Calculated properties

FrLuS2 in P63/mmc by HSE -> calculated smallest direct gap 3.248 eV
MgZn2Se3 in Cmc21, on the lattice of MgZn2S3 by r²SCAN-L -> calculated smallest direct gap 2.913 eV
RbMgTlF4 in I4mm, -1.2% biaxial strain in the (001) plane by HSE -> calculated smallest direct gap 5.258 eV
InGaSSe in P3m1, -0.75% biaxial strain in the (0001) plane by rev-vdW-DF2 -> calculated smallest direct gap 0.445 eV
RbC2N2Br in C2/m, -2.25% biaxial strain in the (001) plane, other dimensions held by HSE -> calculated smallest direct gap 6.779 eV
FrRb2TaO4 in I-42m, -1% biaxial strain in the (001) plane by GGA-PBEsol -> calculated smallest direct gap 3.369 eV
Ga5P4Sb in Imm2, +1% biaxial strain in the (100) plane by DD-r²SCANH -> calculated smallest direct gap 1.379 eV
HgMoO4 in C2/c, +2.4% uniaxial strain along [100] by mTASK -> calculated smallest direct gap 3.193 eV
Ga2AlB2N5 in R3m by HSE -> calculated smallest direct gap 4.358 eV, hole mass (harmonic mean over directions) 0.715 m_e
Ba2GeSe4 in P21/m by HSE -> calculated smallest direct gap 2.425 eV
Zn4SSe3 in P3m1 by RS-DDH -> calculated smallest direct gap 2.655 eV
Cd4SSe3 in R3m, +1% biaxial strain in the (0001) plane by r²SCAN+D3(BJ) -> calculated smallest direct gap 1.104 eV
SrS2 in Immm by LC-ωPBE -> calculated smallest direct gap 8.202 eV
InAl4PAs4 in R3m, +1% biaxial strain in the (0001) plane by GGA-PBEsol -> calculated smallest direct gap 1.000 eV
1T-SnSe2 in P-3m1, +2.25% uniaxial strain along [1-100] by QSGW -> calculated smallest direct gap 1.883 eV; vs measured: unstrained SnSe2 (CdI2 type (C6), P-3m1): smallest direct gap 1.62 eV (direct transition, optical absorption)
ZnGeO3 in P-1, on the lattice of ZnTiO3 by HISS -> calculated smallest direct gap 5.064 eV